Computed values

According to r2SCAN+U+rVV10, Mn2Si2O7 [No. 8] has a V/N of 11.0 Å^3/atom.

According to r2SCAN+rVV10, Tl2Cu2O3 [No. 12] has a highest magnetic moment on any atom of 0.52 μB, a net magnetization of 0.00 T and a min(E_non-FM) − E_FM of -102.5 meV per magnetic atom.

According to r2SCAN, Rb2Mn2Co2H13 [Cm] has a heat of formation of -0.10 eV atom⁻¹.

According to r2SCAN, ScRh3Si7 [No. 167] has a crystal density of 5.69 g/cc, an energy above the lowest-energy combination of other phases of 2 meV atom⁻¹, an atomisation energy per atom of 5.48 eV atom⁻¹ and a total DOS at the Fermi energy of 0.13 per eV per atom. Experimentally, ScRh3Si7 (R-3c) has a density of 5.706 g/cm³ (from lattice constants, X-ray diffraction).